Computed values

With r²SCAN+U, we obtain for Nd3Fe5O12 (#230) (remark: 4f moments left out) a largest atomic moment of 3.99 μB, a magnetisation of 0.23 T and a lead of parallel spins over the best other order of -193 meV per magnetic atom.

Calculations on Ca16Zr15VO48 (#2) with r²SCAN0 (remark: the magnetic order is undecided) yield a largest atomic moment of 0.81 μB and a magnetisation of 0.01 T.

Calculations on CuCrP2Te6 (#5) with r²SCAN+rVV10 (remark: the magnetic order is undecided) yield a largest atomic moment of 3.03 μB, a magnetisation of 0.00 T and a lead of parallel spins over the best other order of -1 meV per magnetic atom.

With r2SCAN, we obtain for C15 LaRu2 (#227) (remark: the magnetic order is undecided) a largest atomic moment of 0.58 μB, a magnetisation of 0.00 T, a size of the spin polarisation at Fermi level of 0.00 % and a lead of parallel spins over the best other order of -1 meV per magnetic atom.